Computed values

Q: What does PBEsol give for the (110) facet of RhTaO4 (space group I4_1md, No. 109) (t_film = 7.1 Å)?
A: The computed minimum vertical band gap is 0.331 eV.

Q: What does PET-OMat-S (machine-learned potential) give for Bi on the Cd site (Bi(Cd)) in thiogallate-type CdAl2Se4 (site fraction 1/5)?
A: The ΔE_sub is 1.79 eV.

Task: estimate the PET-OMat-S (machine-learned potential) result for the (010) facet of MnP-type NiGe (t_film = 5.1 Å).
Answer: specific surface energy 1.33 J/m^2

Task: estimate the PBEsol result for neutral interstitial C (C(i)) in fcc Cu (27 atoms per supercell, pure elements as reference) (remark: doubtful).
Answer: ΔEf 2.87 eV

Q: What does LDA give for a sheet of Sb2SSeI2 (space group Pmc21) (1 layer)?
A: The valence band maximum below the vacuum level is 5.99 eV.

Q: What does LDA give for N on the C site (N(C)) (site 1 of 2) in PbC2O4 (space group P-1, No. 2) (site fraction 1/8)?
A: The ΔE_sub is 2.34 eV.

Task: estimate the PBEsol result for the (100) facet of InGaAs2 (space group C2, No. 5) (t_film = 14.8 Å).
Answer: computed minimum vertical band gap 0.596 eV
Experiment gives bulk Ga0.5In0.5As (alloy, F-43m) a band gap of 0.81 eV.

Task: estimate the PBEsol+D3(BJ) result for BiSbSe3 (space group R3m, No. 160).
Answer: volume 26.6 Å^3/atom

Q: What does vdW-DF-C09 give for the (11-20) facet of ZnSiAsBi (space group R3m, No. 160) (t_film = 6.2 Å)?
A: The density of states N(E) averaged over approximately EF ± 0.2 eV is 0.473 states/eV per atom.

Task: estimate the PET-OMat-S (machine-learned potential) result for Co on the Ni site (Co(Ni)) in cubic Laves phase ScNi2 (site fraction 1/16).
Answer: ΔE_sub 0.34 eV

Task: estimate the PBE result for the (11-20) facet of beta-KBiS2 (t_film = 12.3 Å).
Answer: valence band maximum below the vacuum level 4.43 eV

Task: estimate the HSE06@PBE result for the (110) facet of LiGaO2 (space group P4/mmm, No. 123) (t_film = 8.5 Å).
Answer: valence band maximum below the vacuum level 7.05 eV

Task: estimate the LDA result for the (11-20) surface of MnTiSb2 (space group P-3m1) (8.0 Å film) (remark: doubtful: it includes the strain energy of another functional's geometry).
Answer: specific surface energy 1.33 J/m^2

Q: What does PBE give for the (001) facet of Ag2Ni3Sn2 (space group C2/m, No. 12) (t_film = 10.2 Å)?
A: The density of states N(E) averaged over approximately EF ± 0.2 eV is 0.679 states/eV per atom.

Q: What does HSE06@PBE give for the (100) surface of SnSi2C3 (space group Imm2) (9.7 Å film)?
A: The computed bandgap is 1.05 eV.

Q: What does MACE-MPA-0+D3(BJ) (machine-learned potential) give for Be3ZnSSe3 (space group R3m, No. 160)?
A: The E_f is -0.80 eV per atom.

Q: What does PBEsol give for the (10-10) facet of hexagonal InN (t_film = 9.2 Å)?
A: The mean nearest-neighbour distance is 2.094 Å, the film thickness measured between the outermost atomic centers is 7.188 Å and the shortest interatomic distance d_min is 2.041 Å.

Task: estimate the PBE result for a neutral missing Zr atom (v(Zr)) in ZrO2 (space group Pbcn, No. 60) (supercell size: 24 atoms).
Answer: computed width of the largest electronic gap close to EF 3.673 eV and computed energy gap between occupied and unoccupied states 0.029 eV
In experiments on undoped ZrO2 (phase not stated), the band gap is 6.0 eV (298 K).

Q: What does PBE give for the (10-10) facet of AgHF2 (space group R-3m, No. 166) (t_film = 8.9 Å)?
A: The valence band maximum below the vacuum level is 6.36 eV.

Task: estimate the PBE result for the (100) facet of Cd5Se3Te2 (space group Imm2, No. 44) (t_film = 4.5 Å).
Answer: mean nearest-neighbour distance 2.638 Å, film thickness measured between the outermost atomic centers 3.020 Å and shortest interatomic distance d_min 2.594 Å

Task: estimate the WC result for In3Ga3P2As4 (space group C222, No. 21) (remark: doubtful: it includes the strain energy of another functional's geometry).
Answer: E_f -0.24 eV per atom

Q: What does PBE give for the (111) facet of L12 Fe3Pt (t_film = 8.5 Å) (remark: doubtful)?
A: The magnetic moment per atom is 2.20 Bohr magnetons per atom.

Task: estimate the PBE0@PBE result for the (0001) facet of phenacite-type Ge3N4 (t_film = 7.7 Å).
Answer: computed minimum vertical band gap 2.695 eV

Task: estimate the rVV10 result for the (001) facet of NaCl-type ScC (t_film = 13.9 Å).
Answer: WF 4.55 eV